Computed values

orthorhombic Mg3V2O8 [Cmce], Te atom occupying a Mg lattice site (site 2 of 2), site fraction 1/6 by DFT (PBEsol) => unit-cell parameter a 6.142 Å, unit-cell parameter b 11.65 Å, unit-cell edge length c 8.381 Å, mean dopant-site bond length (CN = 6) 2.197 Å, relative change in volume per atom 4.650 %
monoclinic Mo10Si5P [C2], neutral Si-on-Mo antisite (6-fold site), 32-atom cell, chemical potentials of the pure elements by hybrid DFT (HSE06) (remark: doubtful: it includes the strain energy of another functional's geometry) => formation enthalpy 0.75 eV